| formula | system | functional | remark | segregation energy relative to the most stable bulk Mo site (negative = bound) [eV] |
|---|---|---|---|---|
| bcc Mo asymmetric Σ75 (3 4̄ 0)/(2 1̄1 10) GB, 52.2° misorientation, with interstitial H | site at rank 190 of 210 in descending stability according to a machine-learned interatomic potential, solute atoms per area 0.67 nm⁻² | DFT-PBEsol | not checked against measurements | -0.08 |